DFT results

Compound, Space group, Case, Method, Remark, Result
amorphous gallium zinc oxide with an atomic Ga:Zn ratio of 5:1, -, "Ga atom (bonded to 4 O at 1.81 to 1.85 Å), melt-quench model no. 5, without defects", LAK on r²SCAN geometries, such values missed their lab check; a learned potential made the glass, quadrupole coupling C_Q of ⁷¹Ga 13.3 MHz
monoclinic ZrO2, "P21/c, no. 14", "aluminum-for-zirconium substitution complexed with a nitrogen-for-oxygen substitution (Al_Zr–N_O), charge +3, at a 3-fold site of O, C1 symmetry, local vibrational mode: the 2nd highest of 2, an asymmetric O-N-O stretch", PBEsol at r²SCAN's lattice, "its lab check passed, but had no case like this", "harmonic wavenumber (72-site cell, one k-point) 994 cm-1"
ordered ZnSe0.25S0.75, "P-43m, no. 215", "silver-for-zinc substitution (Ag_Zn), ordered phase of the alloy", r2SCAN, -, "distance from the Ag atom to its nearest neighbour, S (charge 0) 2.46 Å; displacement of the Ag atom from the lattice site (charge 0) 0.10 Å; distance from the Ag atom to its nearest neighbour, S (charge -1) 2.49 Å; displacement of the Ag atom from the lattice site (charge -1) 0.13 Å"
single chromium adatom at a close-packed step of Ag(100), -, -, transition-state theory on r²SCAN+rVV10, "this method missed its lab check on barriers; the prefactor is assumed, and may be tenfold off", rate per path of descending the step by exchange (25 °C) 100000 s⁻¹; rate per path of descending the step by exchange (100 °C) 3.4e+06 s⁻¹; rate per path of descending the step by exchange (250 °C) 1.8e+08 s⁻¹; rate per path of descending the step by exchange (400 °C) 1.6e+09 s⁻¹
"gas-phase reaction of the precursor Rh(hfac)(CO)2 with the co-reactant HCl, giving RhH(hfac)Cl(CO)2 by oxidative addition", -, hfac: hexafluoroacetylacetonate, ωB97M-V//ωB97X-D3(BJ), -, Eckart tunneling factor at the highest transition state (100 °C) 1.5; Eckart tunneling factor at the highest transition state (200 °C) 1.3; Eckart tunneling factor at the highest transition state (300 °C) 1.2; Eckart tunneling factor at the highest transition state (400 °C) 1.1
SiHCl3 adsorbed on a bare GaN(10-10) slab, -, "adsorbed without dissociation, 1.01/nm²", rev-vdW-DF2//r²SCAN+rVV10, "not checked against measurements; at best metastable, as a reacted form is lower in r2SCAN+rVV10", adsorption energy (negative if bound) -0.60 eV
N2H4 adsorbed on (10-15)-oriented ruthenium after prior adsorption of 1.8 C₅H₅ groups per nm², -, lateral cell area: 1.69 nm², rev-vdW-DF2, this method missed its lab check on clean surfaces; the clean surface's cell may differ in width, change in adsorption energy from the clean surface (positive if weaker) 0.31 eV
non-crystalline GeSe2, -, "one NH3 molecule, at rest in the lowest-energy site of one cell, centered 1.65 Å from the nearest atom of the pristine glass, shortest contact N–Ge 2.00 Å", r²SCAN+rVV10, a learned potential made the glass; bonds of the glass change, harmonic wavenumber of the guest with the glass held still (highest mode) 3390 cm-1; harmonic wavenumber of the guest with the glass held still (2nd highest mode) 3320 cm-1; harmonic wavenumber of the guest with the glass held still (3rd highest mode) 3060 cm-1; harmonic wavenumber of the guest with the glass held still (4th highest mode) 1590 cm-1; harmonic wavenumber of the guest with the glass held still (5th highest mode) 1560 cm-1; harmonic wavenumber of the guest with the glass held still (6th highest mode) 1340 cm-1
amorphous In-Ga oxide (In:Ga = 1:5), -, "O atom (bonded to 2 In and 1 Ga; 3.97 Å from the defect) at an O vacancy holding two H (charge 0; as two H on metals; the missing O was bonded to 3 Ga; nearest metals Ga at 2.0 Å, Ga at 2.1 Å, Ga at 2.5 Å, Ga at 3.4 Å and In at 3.5 Å)", r2SCAN, not checked against measurements; a learned potential made the glass; with the core hole its sign may differ, initial-state O 1s binding-energy shift (relative to its element's mean in the defect-free film) -0.65 eV; initial-state O 1s binding-energy shift (relative to the same atom without the defect) 0.00 eV
ZnGaInO4, "P2/m, no. 10", "magnesium-for-zinc substitution complexed with a nitrogen-for-oxygen substitution (Mg_Zn–N_O), with an ordered cation distribution, O site with local environment 2 Ga + 2 Zn, mean neighbour distance 1.99 Å, net spin moment 1 μB when the charge is +2 and 0 μB when it is +1, in a metastable geometry when it is +1", HSE06 + one-dimensional multiphonon theory, "one charge is never the lowest (negative U); the pair isn't bound at some charges; such values missed their lab check badly, and real capture can be far faster", direct multiphonon capture cross-section at 300 K (hole capture at charge +1) 6.5e-19 cm²; direct multiphonon capture cross-section at 150 K (hole capture at charge +1) 6.9e-20 cm²; direct multiphonon capture cross-section at 450 K (hole capture at charge +1) 1.7e-18 cm²; direct multiphonon capture coefficient at 300 K (hole capture at charge +1) 5.3e-12 cm³/s; activation energy of the capture cross-section near 300 K (hole capture at charge +1) 0.07 eV
TiSi2, "Cmcm, no. 63", "I bound to the Si vacancy, most stable Si vacancy site, I with 4 Ti and 8 Si neighbors", r2SCAN, -, Bader charge of I -0.62 e; Bader volume of I 22.0 Å³
interstitial H defect in the near-interface region of a SiO2/4H-SiC(1-100) stack, -, "within amorphous SiO2, 1.8 Å off interface 2, attached to 1 O in charge state q = +1, to 1 C in charge state q = -1", HSE06, one site in one model; its depth differs with its charge, "net spin moment (charge state -1) 0.00 μB; length of the H atom's shortest bond, to C (charge state -1) 1.102 Å; intrinsic atomic orbital (IAO) charge of the H atom (charge state -1) 0.23 e"
amorphous In-Zn oxide (In:Zn = 1:3), -, "O atom (bonded to 4 Zn; 3.84 Å from the defect) at an O vacancy (charge +2; the missing O was bonded to 1 In and 3 Zn; nearest metals Zn at 2.2 Å, Zn at 2.2 Å, In at 2.6 Å, Zn at 2.6 Å and Zn at 3.5 Å)", LAK on r²SCAN geometries, such values missed their lab check; a learned potential made the glass, quadrupole coupling C_Q of ¹⁷O -1.24 MHz
ordered Hf0.5Zr0.5O2, "Pc, no. 7", "carbon-for-oxygen substitution complexed with a nitrogen-for-oxygen substitution (C_O–N_O), polar orthorhombic phase, Hf and Zr in alternate (001) planes, charge 0, spin 1/2, on the O site with 2 Hf and 2 Zr at a mean 2.19 Å and the O site with 2 Hf and 2 Zr at a mean 2.19 Å, about C1 symmetry, nucleus: C with 1 N at 1.43 Å, 2 Zr at 2.19 to 2.20 Å and 2 Hf at 2.38 to 2.60 Å, part of the defect and with the most spin", r²SCAN on HSE06 geometries, in a test radical the isotropic part was over 25% off the all-electron value, isotropic ¹³C hyperfine coupling a 87.9 MHz; axial ¹³C hyperfine coupling b (A∥ = a + 2b) 52.2 MHz
bilayer of MoSSe (Se-Mo-S from the bottom) on MoSSe (S-Mo-Se from the bottom) midway between AbA BcB and AbA CaC stacking, -, "in-plane lattice strained +4% along both axes, site letters run upward, cations lowercase and anions uppercase", HSE06-D3(BJ) on r²SCAN+rVV10 geometries, "not checked against measurements; sensitive to the layer spacing, which this method didn't relax", energy relative to AbA BcB stacking 29.47 meV per unit cell
β-Ga2O3, C2/m, "Li on Ga's site next to Li on Ga's site, charge -1, spin 1/2, on the Ga site with 4 O at a mean 1.84 Å and the Ga site with 4 O at a mean 1.84 Å, about C2 symmetry, nucleus: Li with 4 O at 1.87 to 2.10 Å, part of the defect, 1.91 Å from the atom with the most spin, mean of 2 alike", DD-PBE0 on HSE06 geometries, -, isotropic ⁷Li hyperfine coupling a -2.27 MHz; axial ⁷Li hyperfine coupling b (A∥ = a + 2b) 1.98 MHz; net spin on the atom (in its Voronoi cell) -0.002 electrons